Simulation summary

Formula  Symmetry  Method  Remark  Hole mass (harmonic mean over directions) [m_e]
dipotassium monofluorophosphate  Pnma, orthorhombic  PBEsol  doubtful  3.554